When NiCoVSi3 (space group R3m) (+3.6% uniaxial strain along [0001], other dimensions held) is calculated with DFT (LDA), the D(E) averaged from about 0.4 eV below to about 0.4 eV above EF is 0.568 states/eV per atom.
We ran DFT-PBE on NbMo2TiO8 (space group C2/m) (remark: not the ground state) and found that its D(E) averaged from about 0.4 eV below to about 0.4 eV above EF is 0.543 states/eV per atom, its spin polarization ratio near the Fermi energy is 20.20 % and its highest spin magnetic moment among all atomic sites is 0.625 Bohr magnetons.
When Mo4SeTe7 (space group Pm) is calculated with PBE+D3(BJ), the D(E) averaged from about 0.4 eV below to about 0.4 eV above EF is 0.357 states/eV per atom.
When MoW3GeSi7 (space group Imm2) (+2.4% biaxial strain in the (001) plane) is calculated with DFT-PBE, the D(E) averaged from about 0.4 eV below to about 0.4 eV above EF is 0.136 states/eV per atom.